PBEsol gives cubic Y₃TiO (space group #221) (remark: doubtful) a largest spin moment on one atom of 0.476 μB.
rev-vdW-DF2 predicts that MnPtSe4 (space group C2/m) has a largest spin moment on one atom of 2.823 μB.
r2SCAN predicts that zircon-type dysprosium arsenate has a largest spin moment on one atom of 4.920 μB.
PBEsol+SOC gives trigonal gadolinium indate (GdInO₃) (space group #164) ((2,2) superlattice) a largest spin moment on one atom of 6.729 μB and a largest orbital moment on one atom, in size of 0.015 μB.
HSE06 gives monoclinic Eu₂HFCl₂ (space group #11) ((2,2) superlattice) a largest spin moment on one atom of 6.722 μB.
AM05 gives Y2Co3RuSi2Ge2 (space group Pmm2) (1 + 1 superlattice) (remark: doubtful) a largest spin moment on one atom of 0.115 μB.
HSE06+D3(BJ) gives trigonal HfVSe₂S₂ (space group #164) ((2,2) superlattice) a largest spin moment on one atom of 1.190 μB.
HSE06 predicts that rhombohedral CuCrTe₂ (space group #166) has a largest spin moment on one atom of 3.310 μB.